Simulation summary

crystal  symmetry  system  functional  remark  result
InGaZnO4 (amorphous, low density, 4.75 g/cm³)  -  O atom (bonded to 2 In and 1 Ga; to 1 In, 1 Ga and 1 Zn without the defect; 3.63 Å from the defect) at an O vacancy (charge +2; the missing O was bonded to 2 In and 1 Ga; nearest metals Ga at 2.0 Å, In at 2.4 Å, Zn at 2.8 Å, Ga at 2.8 Å and In at 2.8 Å)  LAK on r2SCAN geometries  such values missed their lab check; a learned potential made the glass; includes a lasting rearrangement of the glass  NQCC C_Q for ¹⁷O 4.44 MHz
amorphous SiO2 with 4.1 OH per nm², carrying the product of Ru(chd)(CO)3 → Ru(chd)(CO)2* + CO  -  reaction Ru(chd)(CO)2* + H2 → RuH(CO)2(chd·H)*, 1.45 nm² cell, gas at 10 Pa  transition-state theory on ωB97M-V//r2SCAN+rVV10  not checked against measurements; one patch of a glass that a learned potential made; the precursor's own reaction is doubtful; the slab has a lower form; with estimated vibrations  log10 of the forward rate constant from the adsorbed state (s⁻¹) at 250 °C -7.1
Si(001)/Si2N2O system  -  Si dangling bond (backed by three Si, a centre of the Pb family) near the interface, 0.9 Å from interface 1 on the Si side  HSE06  one site in one model  net spin polarization N↑ − N↓ in charge state -1 0.00 μB; shortest bond length of the Si atom, to Si, charge state -1 2.354 angstrom; atomic charge of Si in the intrinsic atomic orbital basis, charge state -1 -0.31 e
the reaction (CH3)3CN* → CH3C(CH2)(CH3)N* + H* on Al-terminated Al3Ta(110)  -  -  rev-vdW-DF2  not checked against measurements  reaction energy E_rxn, non-interacting separate adsorbates 0.88 eV
zinc-blende InP  F-43m  W on In's site, in the growth that favours it most, with chemical potentials relative to the elements of -0.48 eV for W and -0.32 eV for In  r2SCAN+rVV10 with HSE06 band edges  the defect may not keep this charge in a larger cell; not checked against measurements  formation energy at the VBM for charge state +3 1.94 eV
Cl substituting for Ni at the coincidence interface of NiAl(110) with two sheets of graphene  -  substituting on the most open Ni site, one solute atom per 1.04 nm², matched at 9:20 surface cells, rotated by 30°, graphene strained by 0.8% and -1.2%  r2SCAN+rVV10  not checked against measurements; an idealized interface, with no sites tried inside the graphene; the solute relaxes over 1 Å off that site  impurity segregation energy with respect to a substitutional lattice site in bulk NiAl (negative if bound) -4.30 eV
wurtzite cadmium sulfide  -  cadmium-site tungsten (WCd)  HSE06  a further charge may be stable  lower limit of the stable charge states 0.00 e
NiSi (nickel monosilicide)  #62  nickel-on-silicon antisite (NiSi)  r2SCAN + dilute-defect thermodynamics with r2SCAN vibrations  not checked against measurements  base-10 logarithm of the equilibrium number of defects per lattice site at 400 °C in the stoichiometric compound -13.5; base-10 logarithm of the equilibrium number of defects per lattice site at 400 °C in off-stoichiometric material with 0.2 at.% excess nickel -2.7; base-10 logarithm of the equilibrium number of defects per lattice site at 400 °C in off-stoichiometric material with 0.2 at.% excess silicon -26.0
decomposition of adsorbed Ir(cyclo[CCHCHCHCH])(C2H4)2 to adsorbed Ir(C2H4)2 and adsorbed cyclo[CCHCHCHCH] on the Al/Ir termination of IrAl(110)  -  -  optB88-vdW//rev-vdW-DF2  the same calculation in rev-vdW-DF2 missed its lab check  activation energy from the adsorbed reactant 0.60 eV
gaseous Si(CH3)3(OSiH2OSiH2OSiH2Cl)  -  -  ωB97X-D3(BJ)  -  electric dipole magnitude 0.94 D
pristine Ru(0001)  -  (cyclopentadienyl)tris(dimethylamido)hafnium adsorbed on a full inhibitor layer of bis(dimethylamino)dimethylsilane (bound by SiMe2(NMe2)2 → SiC6H17N2* + ½ H2; 1.9 per nm²), less one molecule per cell,, A = 1.57 nm² per cell  transition-state theory on rev-vdW-DF2//r2SCAN+rVV10  not checked against measurements; with estimated vibrations  Arrhenius E_des for intact molecular desorption at 250 °C 1.58 eV; log10 k_des (k_des in s⁻¹) for desorption of the intact molecule at 150 °C 5.0; log10 k_des (k_des in s⁻¹) for desorption of the intact molecule at 250 °C 8.6; log10 k_des (k_des in s⁻¹) for desorption of the intact molecule at 350 °C 11.0
aqueous cleavage of the Si-O bond of Si(C2H5)(OH)2-OSiH3 (a cluster model of a low-k film or a silane's monolayer) by F⁻  -  microsolvated by 3 extra waters, 1 mol/L etchant, associative route  ωB97M-V/SMD//B3LYP-D4  this method missed its lab check  ΔG‡(25 °C, largest rise from reactants or any earlier minimum) 67.7 kJ/mol; log10 of the per-bond transition state theory rate in s⁻¹ at 25 °C in 1 M etchant 0.9; log_10 of the per-bond second-order Eyring rate constant (M⁻¹ s⁻¹) at 25 °C in the dilute limit 0.9
LiNbO3 (lithium niobate)  #161  LiNbO3-type, uniaxial tension along [0001], other stress components relaxed  r2SCAN  past the first instability in r2SCAN  volume strain εV in tension at ε = 27.5% 22.2 %
Al (aluminum)  #225  random distribution of interstitial oxygen, 12.0 defects per 100 lattice sites  LDA on PBEsol geometries  -  Fermi-level DOS per atom 0.36 states/(eV atom)
yttrium-doped ZrO2, antipolar orthorhombic phase (Pbca), 6.25% of cation sites doped, 1.56% of oxygen sites vacant as compensation  -  in-plane cell vectors of the polar phase's (001) plane scaled by +2% biaxial strain, own orientation of lowest energy, one special quasi-random Zr30Y2O63 cell  HSE06 on r2SCAN+rVV10 geometries  not checked against measurements  highest occupied level relative to that of the polar Pca2_1 film, aligned at the anions -0.10 eV; conduction band edge relative to that of the polar Pca21 film, with levels aligned at the anions 0.06 eV
cation–anion codoped Pca2₁ HfO2 (La on 3.12% of cation sites, F on 1.56% of anion sites)  -  σ = 0, one Hf31LaO63F SQS supercell, coherent polarization reversal with polar/spacer layer exchange  LDA  the same calculation in r2SCAN+rVV10 missed its lab check; real films switch at far lower fields  forward intrinsic coercive field (maximum-slope estimate from the switching path) 20.5 MV/cm; ideal coercive field from the steepest point of the switching energy profile, backward 19.0 MV/cm
c-indium oxide  -  indium monovacancy complexed with hydrogen at an interstitial site (V_{In}–H_{i}), charge -1, spin 1/2, on the In site with 6 O at a mean 2.19 Å, about C1 symmetry, nucleus: In with 6 O at 2.06 to 2.29 Å, 2.29 Å from the atom with the most spin  DD-PBE0 on HSE06 geometries  this charge is never the stable one  ∫(ρ↑ − ρ↓) dV over the atom's Voronoi cell -0.005 electrons
additional aluminum atom in the amorphous Ti42Si8N50 matrix  -  largest interstitial voids as initial sites, relaxed, arithmetic mean over sites  PBEsol on r2SCAN geometries  not checked against measurements; a learned potential made the glass  solution energy relative to bulk Al -0.58 eV
the gas-phase reaction Al(CH3)Br2 → AlBr + CH3Br  -  -  PBE0-D3(BJ)  the same calculation in ωB97M-V missed its lab check on main-group barriers  single-step activation enthalpy at 298 K 398.0 kJ/mol; S(TS) − S(reactants) at 298 K and 1 bar, single step 15 J/(mol K)
free-standing (110)-cut membrane of rutile-structured TiO2 (P42/mnm) comprising 4 cationic layers  -  under +2% biaxial strain, clean surfaces  r2SCAN+rVV10  not checked against measurements  layer-averaged bond length for cation layer 1 (layer 1 outermost, both faces averaged) 1.932 angstrom; layer-averaged bond length for cation layer 2 (layer 1 outermost, both faces averaged) 1.943 angstrom
amorphous Si3N4 with surface densities of 4.3 NH2 and 4.3 NH per nm²  -  HfCl4 adsorbed on a full inhibitor layer of dichlorodimethylsilane (bound by SiMe2Cl2 + H* → SiC2H6Cl* + HCl; 2.6 per nm²), less one molecule per cell,, A = 1.16 nm² per cell  transition-state theory on r2SCAN+rVV10  not checked against measurements; one patch of a glass that a learned potential made; the slab has a lower form; with estimated vibrations  Arrhenius E_des for intact molecular desorption at 250 °C 1.68 eV; base-10 logarithm of the Arrhenius A factor for non-dissociative desorption in s⁻¹ at 250 °C 18.8; log10 k_des (k_des in s⁻¹) for desorption of the intact molecule at 150 °C -1.2; log10 k_des (k_des in s⁻¹) for desorption of the intact molecule at 250 °C 2.6; log10 k_des (k_des in s⁻¹) for desorption of the intact molecule at 350 °C 5.2
dissociative electron attachment to gas-phase IrF2(NH2) yielding F⁻ and IrF(NH2)  -  -  ωB97M-V//ωB97X-D3(BJ)  not checked against measurements; a ground state's spin is unsure  thermochemical threshold at 0 K 0.42 eV
TiHN(a) → TiH(a) + N(a) step on the TiN(100) slab with a terminating layer of N and Ti atoms  -  -  harmonic transition-state theory on optB88-vdW//rev-vdW-DF2  the same calculation in rev-vdW-DF2 missed its lab check on barriers; the saddle has no imaginary mode on a rigid slab  log10 of the forward rate constant in s⁻¹ at 200 °C -22.1; log10 of the forward rate constant in s⁻¹ at 300 °C -16.1; log10 of the forward rate constant in s⁻¹ at 400 °C -11.8; 300 °C reverse rate constant per site at unit coverages, log10(k/s⁻¹) 11.3
pseudomorphic Mo film on Pd(110)  -  3-layer film  r2SCAN+rVV10  the slab's magnetism may be an artefact  work function Φ 4.22 eV; shortest adlayer–Pd(substrate) interatomic distance, first adlayer 2.71 angstrom; QTAIM (Bader) charge per atom of the first layer 0.54 e; absolute Hirshfeld spin moment per atom of the top layer 0.01 μB; top-layer εd relative to EF -0.12 eV
YGaI  #164  r2SCAN-optimized geometry  r2SCAN + spin-orbit coupling  without dispersion, so weakly bound layers or chains may lie too far apart  ρ₀λ product along a (constant mean free path approximation) 80.9 ×10⁻¹⁶ Ω m²; ρ₀λ product along c (constant mean free path approximation) 281 ×10⁻¹⁶ Ω m²; product of bulk resistivity and electron mean free path ρ0λ (constant λ, conductivity averaged over directions) 106 ×10⁻¹⁶ Ω m²
N on O's site in amorphous Ga-Zn oxide (Ga:Zn = 1:1)  -  at an O site originally bonded to Ga at 1.83 Å, Ga at 1.88 Å, Zn at 1.99 Å  HSE06 (relaxed in HSE06)  a learned potential made the glass; not checked against measurements, and a related check on crystals missed; one site in one model  charge-state transition level (+1/0) under the CBM 1.41 eV; charge-state transition level (0/-1) under the CBM 1.19 eV; charge-state transition level (+1/-1) referenced to the VBM 1.68 eV; charge-state transition level (+1/0) referenced to the VBM 1.57 eV; charge-state transition level (0/-1) referenced to the VBM 1.79 eV
a free-standing (100) film of 3 cation layers cut from tetragonal (P42/nmc) Hf0.5Zr0.5O2  -  indexed on a 3.6 × 3.6 × 5.2 Å cell, Hf and Zr in alternate planes, bare  r2SCAN+rVV10  not checked against measurements; the film left that phase as it relaxed, and what it became depends on the search  average bond length of 2-fold coordinated O at the surface with the lower vacuum level 2.00 angstrom; average Bader charge QB of oxygen with 2 neighbouring cations at the face where the vacuum level is lower -1.24 e; average bond length of 3-fold coordinated O at the surface with the lower vacuum level 2.12 angstrom; average Bader charge QB of oxygen with 3 neighbouring cations at the face where the vacuum level is lower -1.33 e
amorphous In-Ga-Zn oxide (In:Ga:Zn = 3:1:1)  -  O atom (bonded to 2 In and 2 Ga at 1.89 to 2.47 Å), defect-free, quenched sample 4  r2SCAN with semicore states  such values missed their lab check; a learned potential made the glass  NQCC C_Q for ¹⁷O 3.62 MHz
MgCl2(10-14) facet  -  reaction Mg(PMe3)* + 2 Cl* → Mg vacancy + MgCl2(PMe3)(g) at a top Mg atom (originally bonded to 5 Cl), surface area of 1.56 nm² per cell  rev-vdW-DF2//r2SCAN+rVV10  not checked against measurements  ΔE_des of the etch product 3.02 eV
amorphous In-Ga-Zn-O (In:Ga:Zn = 1:3:6)  -  O atom (neighbours Ga at 1.83 Å (which has 4 O), Zn at 2.05 Å (5 O), Zn at 2.06 Å (4 O), In at 2.20 Å (6 O); 3.7 Å from the defect) at an O vacancy holding one H (charge +1; as H on metal; the missing O was bonded to 2 In, 1 Ga and 1 Zn; nearest metals In at 1.8 Å, Zn at 2.2 Å, Ga at 2.2 Å, In at 2.5 Å and Zn at 3.4 Å)  r2SCAN  not checked against measurements; a learned potential made the glass; includes a lasting rearrangement of the glass; without the cell's charged background, about 0.2 eV higher per unit of positive charge; with the core hole its sign may differ  O 1s binding energy shift in the initial-state approximation, relative to the O mean in the pristine film 0.18 eV; O 1s binding energy shift without final-state effects, relative to the same atom in the absence of the defect 0.65 eV
HfO2 (hafnium oxide)  #29  hydrogen at an interstitial site complexed with hydrogen at an interstitial site (H_{i}–H_{i}), global-minimum configuration found for each charge state  r2SCAN  not checked against measurements  lowest eigenvalue of the elastic dipole tensor in charge state 0 (positive for lattice expansion) 6.5 eV; intermediate principal elastic dipole component, charge 0 (sign convention: positive = expansive) 7.2 eV; maximum eigenvalue of the elastic dipole tensor Pij for q = 0 (positive = expansive) 9.3 eV
one added water molecule (whole or as two hydroxyls) in amorphous In-Ga oxide (In:Ga = 1:1)  -  at a site beside a void where it rests at charge 0 as two hydroxyls, with O bonded to In at 2.12 Å, In at 2.17 Å, and O bonded to Ga at 1.99 Å, Ga at 2.09 Å, In at 2.27 Å, Fermi level at the conduction band minimum, against water vapour  HSE06 (relaxed in HSE06)  a learned potential made the glass; not checked against measurements, and a related check on crystals missed; without dispersion; one site in one model; includes a lasting rearrangement of the glass  ΔEf (charge 0) -0.52 eV